DFT (PBEsol) run on NiCu₂Al₂ (R3̄m), Co_Ni, 1 in 7 finished: substitution energy = 0.45 eV
hybrid DFT (HSE06) run on CsRb₂Ag₃Sb₂ (R3̄m) finished: volume = 35.9 Å³ per atom
SCAN+rVV10 run on HgGe₂S₂ (R3̄m) finished: direction-averaged hole mass mh (harmonic mean) = 0.443 m0
DFT (PBEsol) run on PtAu₂Zn (P4/mmm) finished: DOS within ~0.4 eV of EF = 0.190 states/eV per atom
DFT (PBEsol) run on BeZnS₂(010) surface (Cm), 5.4 Å film finished: electron affinity (EA) = 4.02 eV
DFT-LDA run on Ca₃Ni₂Ga₄(010) surface (C2/m), 4.3 Å film (remark: doubtful: it includes the strain energy of another functional's geometry) finished: surface energy = 1.08 J m⁻²
DFT (PBEsol) run on Ti₂RuFe₂IrZn₂ (P4̄m2) finished: a = 4.192 Å, c = 5.928 Å, mass per unit volume = 10.06 g/cm3, mean NN distance = 2.559 Å, average distance d_avg from Zn to the 8 nearest atoms = 2.567 Å
DFT (r2SCAN) run on Ca₂Au₃InGa₄ (P4̄m2), Cd_Ga (site 1 of 3), 25% Cd finished: DOS within ~0.4 eV of EF = 0.395 states/eV per atom
DFT (r2SCAN) run on W5Ta3Mo (Imm2) finished: mass per unit volume = 17.41 g/cm3, mean NN distance = 2.743 Å, a = 3.203 Å, lattice constant b = 9.617 Å, c = 9.648 Å, average distance d_avg from Mo to the 8 nearest atoms = 2.764 Å
r²SCAN+SOC run on TaNb6Mo2 (C2/m), (100) surface, 19.5 Å film (remark: doubtful: it includes the strain energy of another functional's geometry) finished: surface energy = 2.94 J m⁻²
DFT (PBEsol) run on Y₅Hf₃As₈ (R3̄m), P_As (next to 3 Hf and 3 Y), 1 in 16 finished: substitution energy = -0.33 eV
DFT (PBEsol) run on LiAgBi₂Se₄ (P2/m), neutral Ag_Bi (site 1 of 2), 32-atom cell, from the pure elements finished: formation energy E_f = 1.30 eV
MS-PBEl run on Ag₁₂InSn₃ (P4/mmm), neutral V_Ag (site 4 of 5), 32-atom cell, from the pure elements (remark: doubtful: it includes the strain energy of another functional's geometry) finished: formation energy E_f = 0.58 eV
DFT (PBEsol) run on La₈As₃P₃N (R3̄m), neutral V_As, 30-atom cell (remark: doubtful: this method may have relaxed the cell to another structure than the given one) finished: DOS within ~0.4 eV of EF = 0.680 states/eV per atom
rev-vdW-DF2 run on ordered Zr₀.₇₅Ti₀.₂₅N (I4/mmm) finished: DOS within ~0.4 eV of EF = 0.392 states/eV per atom
MEAM (force field) run on Nb₂Fe(100) surface (I4/mmm), 7.8 Å film finished: surface energy = 2.42 J m⁻²